Computed values

In the lab, CaCl2 (Pnnm) shows a formation enthalpy of -798 kJ/mol, or -2.76 eV/atom (298 K). Calculations on CaCl₂ (calcium dichloride) (Fm3̄m) with r2SCAN yield a ΔE_f of -2.69 eV per atom.